First-principles data

[ωB97M-V//ωB97X-D3(BJ)] the gas-phase dissociation Sr(O2CH)⁺ → Sr + O2CH⁺ (rearranged) (remark: not checked against measurements): fragmentation energy at 0 K = 7.06 eV
[LC-ωPBE-D3(BJ)/SMD//B3LYP-D4] the aqueous cleavage of the B-N bond of B(OH)2-NHB(NH2)2 (a cluster model of boron nitride) by HF, 3 further explicit waters, etchant at 1 mol/L, an alternative to the lowest path found, associative path (remark: this method missed its lab check): ΔG‡(25 °C, largest rise from reactants or any earlier minimum) = 57.3 kJ mol⁻¹
[r2SCAN] amorphous oxide with a metal composition of In:Ga:Zn = 3:1:2, O atom (bonded to 1 In, 1 Ga and 1 Zn; 2.95 Å from the defect) at interstitial H (charge +1; as a hydroxyl; nearest metals Ga at 2.7 Å, In at 2.8 Å, In at 2.8 Å, In at 2.8 Å and Zn at 2.9 Å) (remark: such values missed their lab check; a learned potential made the glass; includes a lasting rearrangement of the glass): ¹⁷O NMR quadrupolar coupling parameter C_Q = 5.11 MHz, ηQ = 0.51
[transition-state theory on HSE06-D3(BJ)//r2SCAN+rVV10] N-MoF5* on amorphous Si3N4 (4.3 NH2 nm⁻², 4.3 NH nm⁻²) formed from MoF6 and N-H* by HF elimination, reaction MoF5* + H2 → MoHF4* + HF, 1.16 nm² supercell, gas pressure 10 Pa (remark: not checked against measurements; its edge-sharing tetrahedra may be unusually reactive; one patch of a glass that a learned potential made; the precursor's own reaction is doubtful; the saddle may be that of another motion; the slab has a lower form): log10(r_net / s⁻¹) per site at 150 °C, competing reactions neglected = -10.6, log10(r_net / s⁻¹) per site at 250 °C, competing reactions neglected = -8.3, log10(r_net / s⁻¹) per site at 350 °C, competing reactions neglected = -6.7, log10(r_net / s⁻¹) per site at 450 °C, competing reactions neglected = -5.5
[ωB97M-V//ωB97X-D3(BJ)] the gas-phase dissociative electron attachment e⁻ + GeH3Ph → GeH3⁻ + Ph (remark: not checked against measurements): reaction threshold energy from thermochemistry at 0 K = 2.08 eV
[r2SCAN] interstitial N2 in a-InGaZnO with In:Ga:Zn = 3:2:1, EF = EC, N2 gas reference, site bordering a void, molecular N2 for q = 0, one N without metal bonds, the other with N–In bond length 2.63 Å (remark: a learned potential made the glass; not checked against measurements; without dispersion; one site in one model): ΔEf (charge 0) = 0.89 eV
[r2SCAN+rVV10] unsupported (001) nanosheet comprising 2 cationic layers of antipolar Pbca-HfO2, orientation given in the axes of a 10.0 × 5.2 × 5.0 Å cell, both faces clean (remark: not checked against measurements; the film left that phase as it relaxed, and what it became depends on the search): slab energy in excess of the bulk crystal divided by the total area of both surfaces = 1.742 J m⁻², energy measured from that of the bulk P21/c monoclinic structure = 1438.2 meV per cation, absolute vacuum-level difference between the two surfaces = 0.00 eV
[r2SCAN+rVV10] rebonded SB step model of otherwise clean Si(001)-(2 × 1), reaction Cl* + H* → HCl(g) (recombinative desorption) at the two atoms of the upper terrace's last dimer (Si-Cl and Si-H), 4.73 nm² supercell (remark: not checked against measurements; other bonds change too; the steps were kept buckled, though a level form with spins is lower in some methods): reaction energy with products at infinite separation = 2.80 eV
[HISS] α-quartz SiO2 (P3221), Pd on Si's site, net spin 1 μB at charge +1 and 2 μB at charge 0 (remark: the spin is unsure; a lower state was found; such values missed their lab check): vertical emission energy for radiative capture of an electron by the defect in charge state +1 = 6.68 eV, vertical excitation energy from the defect level to the CBM, initial charge state 0 = 8.75 eV, photon energy of vertical emission on hole capture at charge 0, if radiative = 0.22 eV, vertical photoionization energy for hole emission from charge state +1 = 2.29 eV
[r2SCAN-D4//PBE0-D3(BJ)] gas-phase reaction MoCpEt(CO)3 → MoEt(CO)3 + Cp (remark: not checked against measurements): bond dissociation energy at 298 K (as an enthalpy) = 348.9 kJ mol⁻¹
[r2SCAN] IGZO (P2/m, No. 10), complex formed by substitutional Hf on the In site and F at an interstitial site, Ga and Zn ordered in rows, charge 0, on the In site with 6 O at 2.17 to 2.23 Å, atom: Hf with 7 O at 2.12 to 2.31 Å and 1 F at 2.20 Å, part of the defect: ground-state q_Bader(Hf) = 2.67 e
[r2SCAN-D4//ωB97X-D3(BJ)] gas-phase dissociation BMe2(OCH2CF3) → BMe(OCH2CF3) + CH3 (remark: not checked against measurements): BDE at 0 K = 4.09 eV
[r2SCAN+rVV10//rev-vdW-DF2] bond cleavage in MoO(NH)Cl3* yielding MoO(NH)Cl2* and Cl* on the Mo/N-terminated (001) facet of β-phase Mo2N (remark: this method puts whole depositions too far uphill): energy change of the surface reaction, each species adsorbed on its own = -0.94 eV
[ωB97X-D3(BJ)] gaseous RuCp(SiH3)(CO)2⁺, doublet, cation of: dicarbonyl(cyclopentadienyl)(silyl)ruthenium: ZPVE = 3.534 eV
[PBEsol on rescaled r2SCAN geometries (VASP)] silicon carbide (F-43m, No. 216), As substituting for Si at an intrinsic stacking fault (ISF) on (111), in the q = +1 charge state (remark: not checked against measurements; uncertain by about 0.01 eV from the potential step across the fault): dopant segregation energy at the site closest to the fault plane, taken from the side of the polar fault with the lower dopant energy, negative values meaning segregation is favored = 0.139 eV, dopant segregation energy at the most favorable site near the fault, taken from the side of the polar fault with the lower dopant energy, negative values meaning segregation is favored = 0.033 eV
[PBEsol] HZO (Pc, No. 7), Cr hopping between interstitial positions, an ordered alloy, path: the lowest for long-range travel along one line, charge +3 (remark: a rival form or path lies close; the supercell may bias an open shell's anisotropy; not checked against measurements): lowest principal value of the elastic dipole difference, saddle point minus orientation-averaged ground state (positive = expansive) = -11.4 eV, second-largest eigenvalue of the migration dipole tensor P_sad − ⟨Pgs⟩, ground state averaged over its orientations, positive sign for dilation = -6.6 eV, ΔP_max, largest principal elastic dipole of the transition state after subtracting the orientation-averaged ground-state dipole (positive for dilatation of the crystal) = 7.4 eV